With hybrid DFT (HSE06), we obtain for GdYIr3Ga (space group R3m) (external pressure of 4 GPa) a V/N of 17.5 Å3/atom.
With DFT (r2SCAN), we obtain for ZnGa2GeN4 (space group I-42m) (+4.5% (001) biaxial strain, out-of-plane dimension fixed) a nearest-neighbor distance averaged over all atoms of 1.961 Å, a distance from nitrogen to the closest atom in its first coordination shell of 1.911 Å and a maximum distance from N to its first-shell neighbors of 2.114 Å.
With PET-OMat-S (machine-learned potential), we obtain for zinc-blende BeSe (under +4.5% shear between [001] and [110]) a lattice thermal conductivity at 300 K, averaged over x, y and z of 96.42 W m-1 K-1 and an isotropic average of the lattice thermal conductivity tensor at 300 K in the absence of isotopic disorder of 218.9 W m-1 K-1.
With hybrid DFT (HSE06), we obtain for Mg2HgSeTe2 (space group Cm) a V/N of 31.7 Å3/atom.
With DFT (PBEsol), we obtain for Te (space group P3121) (remark: doubtful: two programs disagree under PBEsol) a linear thermal expansion coefficient parallel to the c axis at 300 K of 3.920 ppm/°C. Experimentally, it has a linear thermal expansion coefficient of -1.6 10⁻⁶/K (A8, along c).
Calculations on Cs2ZnPbCl6 (space group Fm-3m) with DFT (PBEsol) yield an incompressibility of 33 GPa.
Calculations on WRu2Ir (space group P4/mmm) with SevenNet-0 (machine-learned potential) yield a G_VRH of 88.69 GPa, a modulus of elasticity (Hill average) of 243.0 GPa, a stiffness matrix element C11 of 375.4 GPa, a stiffness matrix element C12 of 274.6 GPa, a stiffness matrix element C13 of 279.0 GPa and a stiffness matrix element C33 of 383.8 GPa.
With r²SCAN+SOC, we obtain for Li3CuCl4 (space group R3m) a hole effective mass (harmonic mean over directions) of 1.824 m_e.
With rev-vdW-DF2, we obtain for LaRhAs (space group P63/mmc) a minimum optical phonon frequency ω_min at the Γ point (imaginary modes negative) of 64.83 cm-1.
Calculations on BaCdS2O8 (space group R-3) with MACE-MPA-0 (machine-learned potential) yield a V/N of 14.3 Å3/atom.
With TASK, we obtain for ScHfSbO6 (space group P312) (remark: doubtful) a hole effective mass (harmonic mean over directions) of 1.618 m_e.
With DFT (PBEsol), we obtain for Fe4Ir (space group I4/m) (uniaxial [110] strain of +1%) a total magnetic moment per atom of 2.04 μB/atom.
With DFT (r2SCAN), we obtain for CoPdNi2 (space group R3m) (+2.4% (0001) biaxial strain, out-of-plane dimension fixed) a nearest-neighbor distance averaged over all atoms of 2.500 Å, a distance from cobalt to the closest atom in its first coordination shell of 2.452 Å and a maximum distance from Co to its first-shell neighbors of 2.640 Å.
Calculations on Zr3S3Se2Te (space group Cm) ((001) plane strained biaxially by -0.75%) with HSE06+D3(BJ) yield a computed band gap E_g of 0.39 eV.
With DFT (PBEsol), we obtain for CaMg2Hg2 (space group I4/mmm) (cell parameters taken from CaMg2Au2) a minimum optical phonon frequency ω_min at the Γ point (imaginary modes negative) of 58.96 cm-1.
Calculations on Nb2O5 (space group Ama2) with HSE03 yield a computed band gap E_g of 4.16 eV. As measured, Nb2O5 (phase not stated) has a band gap of 3.4 eV (approximate).